Compound  Space group  Functional  Theoretical energy gap [eV]  expt.
LaIrSi3  I4mm, #107  r2SCAN meta-GGA  0.00  band gap 0 eV (a metal, no gap)